First-principles data

Q: What does PBEsol give for tetragonal ordered Ba0.5Ca0.5Au in P4/mmm?
A: The elastic constant C13 is 35.56 GPa, the elastic constant C33 is 81.26 GPa, the elastic constant C44 is 18.54 GPa, the Poisson's ratio (Hill average) is 0.316, the longitudinal speed of sound in a polycrystal is 2.856 km/s and the transverse speed of sound in a polycrystal is 1.483 km/s.

Task: estimate the PBEsol result for trigonal ZnMo2 in P-3m1.
Answer: elastic constant C13 132.4 GPa, elastic constant C33 380.3 GPa, elastic constant C44 59.30 GPa, Poisson's ratio (Hill average) 0.356, longitudinal speed of sound in a polycrystal 5.692 km/s and transverse speed of sound in a polycrystal 2.690 km/s